At the r2SCAN+rVV10 level, zirconium diselenide [P6₃mc] (absolute temperature 300 K) shows an isochoric heat capacity of 1.52 MJ/(m³ K).